First-principles data

Within LDA on r2SCAN+rVV10 geometries, the short-circuited Pt/PbTiO3/Pt heterostructure (tetragonal P4mm film, all layers (001)-oriented) (N = 17 cation planes, PbO-terminated, fcc Pt with the film's in-plane lattice constant, sharp-interface single-domain model, Ba on all terminal cation sites of the top interface, P oriented from the top interface toward the bottom) (remark: not checked against measurements) is found to have a ΔΦ_Bn (top interface, vs. stoichiometric interface) of 0.16 eV.
Within LDA on r2SCAN+rVV10 geometries, (111)-oriented polar orthorhombic Hf0.5Zr0.5O2 (space group Pca2_1) between short-circuited (0001)-oriented ruthenium electrodes (6 cation planes thick, ordered alloy, hcp Ru strained to fit the film, abrupt single-domain model, polarization counted from cubic fluorite, with Sn in place of all the outermost cations at its top interface, polarized away from the top interface) (remark: not checked against measurements; the film became distorted at an interface) is found to have a ΔΦ_Bn (top interface, vs. stoichiometric interface) of 0.65 eV.